{"formula": "TiWSn2", "sg": "P3m1", "xc": "r2SCAN", "energy of formation [eV/atom]": -0.07}
{"formula": "Al3CoO6", "sg": "R32", "xc": "HSE06", "energy of formation [eV/atom]": -2.68}